Calculated properties

1. amorphous SiO2 with 4.1 Si-CH3 per nm², Hf atom (bonded to 4 O, and to O of the surface) of intact adsorbed Hf(OEt)4, coverage 0.34 per nm²: r2SCAN ΔSCF on r2SCAN+rVV10 geometries (remark: its lab check passed, but had no case like this; one small patch, and a learned potential made the glass; its calibration, in a metal, may not carry over; less sure for a transition metal in a compound) Hf 4f7/2 core ionization energy (relative to the vacuum level of the surface with no adsorbate, calibrated using one experimental peak) 20.62 eV
2. 4H-silicon carbide, substitutional Rh on the Si site, 4H polytype, charge -1, spin 1, on the hexagonal site of Si, about Cs symmetry, nucleus: C with 3 Si at 1.83 to 1.84 Å and 1 Rh at 2.06 Å, 2.06 Å from the atom with the most spin: HSE06 (remark: the ground state is unsure) A(¹³C) principal value (smallest in magnitude) 3.34 MHz, ¹³C hyperfine tensor eigenvalue with the second-largest absolute value 6.55 MHz, A(¹³C) principal value (largest in magnitude) 26.5 MHz, core contribution to A_iso(¹³C) -8.75 MHz
3. alpha-quartz germanium dioxide, substitutional Mg on the Ge site, charge +1, spin 3/2, about C2 symmetry, nucleus: Ge with 4 O at 1.73 to 1.75 Å, 4.03 Å from the atom with the most spin, mean of 2 alike: r2SCAN on HSE06 geometries (remark: a lower, rearranged state exists; the ground state is unsure; the isotropic part lacks core polarization) isotropic ⁷³Ge hyperfine constant 4.95 MHz, ⁷³Ge dipolar hyperfine constant T (A∥ = a_iso + 2T) -0.03 MHz
4. a-InGaZnO (In:Ga:Zn = 3:2:1), O atom (bonded to 3 In and 1 Ga; 2.53 Å from the defect) at an O vacancy holding one H (charge -1; as H on metal; the missing O was bonded to 2 In and 2 Ga; nearest metals Ga at 1.6 Å, In at 2.1 Å, Ga at 2.2 Å, In at 2.8 Å and Zn at 3.4 Å): LAK on r2SCAN geometries (remark: such values missed their lab check; a learned potential made the glass; it may ionize in a larger cell; metals trap two of the electrons, and in HSE06 such forms are almost never as stable as charge +1) ¹⁷O quadrupolar coupling constant C_Q 2.27 MHz
5. interstitial Ir in amorphous AlN, charge state 0, averaged over cells: r2SCAN (remark: a learned potential made the glass) Bader charge of Ir at the start of migration -0.83 e, total spin magnetic moment at the initial NEB endpoint 1 μ_B, distance between Ir and the closest neighboring atom in the initial configuration for migration 2.02 angstrom, host strain energy at the start of the migration path 3.30 eV
6. elementary step N2O* → N2* + O* on O-covered Mo(110) with 10.7 preadsorbed O atoms per nm², surface cell area 1.12 nm²: harmonic transition-state theory on optB88-vdW//rev-vdW-DF2 (remark: the same calculation in rev-vdW-DF2 missed its lab check on clean surfaces' barriers; the layer rearranges into a higher form than its reference, and a lower one may exist; an adsorbed state may be short-lived; it may split as it lands; the layer has a lower arrangement that the search missed) log10 of the rate constant of the forward reaction in s⁻¹ at 200 °C 12.3, log10 of the rate constant of the forward reaction in s⁻¹ at 300 °C 12.5, log10 of the rate constant of the forward reaction in s⁻¹ at 400 °C 12.6
7. diamond cubic silicon, pair made of a Bi substitutional and a monovacancy, charge -1, spin 1, about C3v symmetry, nucleus: Si with 3 Si at 2.34 Å and 1 Bi at 2.71 Å, 4.51 Å from the atom with the most spin, mean of 3 alike: PBEsol on HSE06 geometries (remark: the isotropic part lacks core polarization) ²⁹Si isotropic hf coupling (Axx + Ayy + Azz)/3 -10.7 MHz, anisotropic ²⁹Si hyperfine constant b (A∥ = a + 2b) -2.80 MHz
8. AlH2(MeCp) adsorbed on Al-terminated D023-ZrAl3(110): rev-vdW-DF2 vibrational zero-point energy change accompanying adsorption 0.03 eV, net QTAIM charge on the adsorbate -1.24 e, Δφ on adsorption at 1.47 nm² per adsorbate -0.37 eV, wavenumber of the stiffest harmonic adsorbate mode 3122 cm⁻¹
9. gaseous Te(SiMe3), name: (trimethylsilyl)tellurium: G0W0@ωB97X-D3(BJ)//ωB97X-D3(BJ) (remark: not checked against measurements) IE of occupied level 7, numbered from the top with degenerate levels merged 13.8 eV, IE of occupied level 8, numbered from the top with degenerate levels merged 14.1 eV, IE of occupied level 9, numbered from the top with degenerate levels merged 14.6 eV, IE of occupied level 10, numbered from the top with degenerate levels merged 15.5 eV, IE of occupied level 11, numbered from the top with degenerate levels merged 18.3 eV, IE of occupied level 12, numbered from the top with degenerate levels merged 19.2 eV
10. ordered Mg0.25Zn0.75Se [P-43m], substitutional Zr on the Zn site, ordered phase of the alloy: r2SCAN with HSE06 band edges (remark: such peaks were too low in GaN) luminescence band maximum for radiative capture of a hole by the defect with charge +1 1.10 eV
11. the first intermediate in the aqueous cleavage of the Hf-O bond of Hf(OH)3-OY(OH)2(H2O) (a cluster model of doped or mixed HfO2) by H2O2 (keeping its O-O bond), 3 further explicit waters, etchant at 1 mol/L, a path on which the metal first binds the new group; at this point: with the bond whole and a new group other than water on the metal: ωB97M-V/SMD//B3LYP-D4 Wiberg bond order (WBO) of the hafnium–oxygen bond to the leaving group 0.47, central Hf atomic charge (IAO) 1.68 e, partial charge on the leaving oxygen from intrinsic atomic orbital analysis -0.82 e
12. 2H-tungsten diselenide, pair made of substitutional N on the Se site and substitutional P on the Se site, 2H polytype, at the measured lattice, charge 0, C1 symmetry, local vibrational mode: the highest of 7: r2SCAN harmonic ¹⁴N → ¹⁵N isotope shift for the defect N atom -19.9 cm⁻¹
13. amorphous In-Ga oxide (In:Ga = 2:1), O atom (of a hydroxyl; neighbours Ga at 1.93 Å (which has 6 O), In at 2.08 Å (5 O); H at 1.011 Å; 1.01 Å from the defect) at an O vacancy holding two H (charge +2; as one H on metal and a hydroxyl; the missing O was bonded to 2 In and 2 Ga; nearest metals Ga at 1.8 Å, Ga at 1.9 Å, In at 2.7 Å, In at 3.2 Å and Ga at 3.5 Å): r2SCAN (remark: not checked against measurements; a learned potential made the glass; includes a lasting rearrangement of the glass; without the cell's charged background, about 0.2 eV higher per unit of positive charge; with the core hole its sign may differ) initial-state chemical shift of the O 1s binding energy from its mean in the defect-free film 0.59 eV, change in the atom's initial-state O 1s binding energy on introducing the defect 0.85 eV
14. ferroelectric orthorhombic hafnium oxide, pair made of substitutional Al on the Hf site and an O vacancy, charge +2, spin 1/2, on the O site with 4 Hf at a mean 2.18 Å, about C1 symmetry, nucleus: Hf with 7 O at 2.05 to 2.28 Å, 3.7 Å from the atom with the most spin: HSE06 (remark: the electron may be partly the host's own; the isotropic part lacks core polarization) isotropic hyperfine coupling constant of ¹⁷⁷Hf -6.36 MHz, ¹⁷⁷Hf anisotropic hyperfine parameter b (A∥ = a + 2b) 0.24 MHz
15. a-InGaZnO (In:Ga:Zn = 1:2:1), O atom (bonded to 1 In, 1 Ga and 2 Zn at 1.88 to 2.32 Å) (the higher in coupling of 2 such), sample 5, generated by quenching, no defect introduced: HSE06 on r2SCAN geometries (remark: such values missed their lab check; a learned potential made the glass) ¹⁷O quadrupolar coupling constant C_Q -2.19 MHz
16. SiMe3(NHSiMe3) adsorbed on bare β-Si3N4(0001), coverage 0.67 per nm², reacted: split into Si2C5H16N (on N and Si) and CH3 (on Si), 1 Si-C bond opened: RPBE-D3//r2SCAN+rVV10 (remark: not checked against measurements; the surface is metastable, as it has a lower form; other products may be lower) energy change on reactive adsorption of the gas-phase molecule (negative if exothermic) -4.78 eV
17. the reaction SiH3N(C(CH3)(NCH(CH3)2))(CH(CH3)2)* → SiH2N(C(CH3)(NCH(CH3)2))(CH(CH3)2)* + H* on Cu(111): harmonic transition-state theory on optB88-vdW//rev-vdW-DF2 (remark: the same calculation in rev-vdW-DF2 missed its lab check on barriers) log10 of the reverse rate constant in s⁻¹ at 300 °C, per site at unit coverages 7.3, log10 of the reactive uptake coefficient per gas-surface collision at T = 300 °C 0.0
18. I loss from CH3I* to give CH3* and I* on the Si-terminated (210) facet of HfSi (axis convention b < c < a): rev-vdW-DF2 (remark: this method missed its lab check) activation barrier relative to the adsorbed reactant 0.60 eV, transition-state energy relative to the gas-phase reactant -0.39 eV
19. bare amorphous Al2O3, surface Al atom (bonded to 3 O, and to O of the adsorbate; 0.6 Å below the adsorbate-free surface's top heavy atom) beside reacted EtOH (split into C2H5O (on Al) and H (on O)), coverage 0.90 per nm²: PBEsol ΔSCF on r2SCAN+rVV10 geometries (remark: one small patch, and a learned potential made the glass; other products may be lower) Al 2p3/2 CLS relative to the substrate component 0.02 eV
20. interstitial Ni in amorphous WO3, EF − E_VBM = Eg/2: HSE06 on r2SCAN geometries (remark: not checked against measurements; a learned potential made the glass) energetically favoured charge state 2 e
21. perovskite BaZrO3 with 2 Sc for Zr and 1 O vacancy in 8 formula units, lowest arrangement found, stress-free, space group P4/mmm, pseudocubic axes a ≤ b ≤ c: r2SCAN+rVV10 (remark: not checked against measurements; functionals disagree on whether it's polar; its symmetry isn't settled; includes local shifts around the defects) polarization estimated from nominal ionic charges 0.0 μC/cm2
22. periclase (magnesium oxide), Cr diffusing interstitially, path: the lowest for long-range travel, charge +1: PBEsol (remark: not checked against measurements) migration energy ΔEm 0.42 eV, volume of migration, defined as +∂Em/∂p 0.6 Å³
23. hexagonal wurtzite ZnO(0001) surface hydroxylated with 5.6 bridge-bonded OH per nm², reaction O-H* + SnBr4 → O-SnBr3* + HBr (first ligand exchange), 1.08 nm² surface cell: RPBE//r2SCAN+rVV10 (remark: r2SCAN+rVV10 missed its lab check on barriers; a higher saddle may lie on the way; the polar slab has an unscreened field; the saddle covers only a later part of the step; the saddle covers only part of the step; the saddle may be that of another motion) reverse barrier from the adsorbed products 0.09 eV
24. barium-doped Hf0.5Zr0.5O2, antipolar orthorhombic phase (Pbca), 3.12% of cation sites doped, 1.56% of oxygen sites vacant as compensation, in-plane lattice fixed to the polar phase's (001) plane at +1% biaxial strain, most stable orientation of this phase, one Zr16Hf15BaO63 special quasirandom structure: r2SCAN+rVV10 average Bader charge of Ba 1.54 e, average Bader charge of Hf 2.73 e, average Bader charge of Zr 2.68 e, average Bader charge of O -1.35 e
25. gaseous Co(O2CH)2, name: bis(formato)cobalt: binary-encounter-Bethe (BEB) theory on G0W0 levels//ωB97X-D3(BJ) (remark: not checked against measurements) total electron impact ionisation cross-section at 100 eV 13.1 Å², total electron impact ionisation cross-section at 200 eV 11.7 Å², total electron impact ionisation cross-section at 500 eV 7.65 Å², total electron impact ionisation cross-section at 1000 eV 4.87 Å²
26. gaseous Cr(C2H4)(CO)5, name: pentacarbonyl(ethylene)chromium: r2SCAN-D4//ωB97X-D3(BJ) (remark: not checked against measurements) AEA (anion consists of loosely bound fragments) 1.28 eV, anion VDE (anion is a weakly bound complex of fragments) 2.63 eV
27. zinc-blende InAs [F-43m], H on As's site, neutral, H relaxed off the site, like an interstitial beside a vacancy: PBEsol (partly with r2SCAN force constants) + T-matrix and Boltzmann transport (remark: the same calculation in r2SCAN missed its lab check; from a small supercell, whose images affect the defect strongly; the host's gap nearly or wholly closes in this functional; rough, as a distortion around the defect is nearly unstable) threshold defect concentration (10% decrease in lattice thermal conductivity κ_lat, 300 K) 3.4e+18 cm^-3, threshold defect concentration (50% decrease in lattice thermal conductivity κ_lat, 300 K) 5.6e+19 cm^-3
28. Ni(111) with its terrace covered by 4.8 Cl per nm², etch step *NiCl + *Cl → NiCl2(g) (the Ni is an adatom, and takes Cl from the terrace), 0.83 nm² surface cell: rev-vdW-DF2//r2SCAN+rVV10 (remark: not checked against measurements; another form of the site takes a further ligand with no barrier; the open-shell product is less sure) ΔE to the separated products 2.55 eV
29. Cl elimination from adsorbed SiH2Cl2 to adsorbed SiH2Cl on Si-terminated CoSi2(111) already carrying 9.0 Cl/nm², surface cell area 1.12 nm²: rev-vdW-DF2 (remark: the barrier may be too high, as the path starts above the reactants' lowest state; may include a further rebuilding of the surface) d(Cl–Si) at the transition state for the bond being cleaved 2.75 angstrom, imaginary frequency of the transition state (magnitude, rigid slab) 88 cm⁻¹, net atomic Bader charges summed over the adsorbate in the transition state -0.50 e, ZPVE correction to the forward barrier height 0.00 eV
30. zinc-blende Si0.5Ge0.5 [F-43m], substitutional Zn on the Si site, an ordered alloy, charge -1, spin 1/2, about Cs symmetry, nucleus: Ge with 3 Si at 2.38 to 2.39 Å and 1 Zn at 2.50 Å, with the most spin: PBEsol on HSE06 geometries (remark: probably depends on the cell's size; the isotropic part lacks core polarization) isotropic ⁷³Ge hyperfine constant -24.3 MHz, ⁷³Ge dipolar hyperfine constant T (A∥ = a_iso + 2T) -7.67 MHz
31. hexafluorobutadiene adsorbed on hydroxylated bixbyite In2O3(111), with 3.4 bridging OH per nm², intact molecule, surface coverage 0.56 nm^-2: r2SCAN+rVV10 (remark: electrons probably enter the slab's conduction band, so it's sensitive to the cell and method; a lower structure may have been missed; a bond of the surface opens) net atoms-in-molecules (Bader) charge on the adsorbate 1.05 e, adsorbate-induced shift of the vacuum level 0.17 eV
32. Ta4N5 [I4/m], H trapped at a vacancy of N, the lowest of the inequivalent N sites, H next to 5 Ta: r2SCAN+rVV10 on rescaled r2SCAN geometries (remark: not checked against measurements) interstitial H–vacancy binding energy without zero-point correction (positive = attractive) 1.44 eV, trapping energy of interstitial hydrogen at the vacancy (positive if trapping is favourable, including r2SCAN zero-point energy) 1.58 eV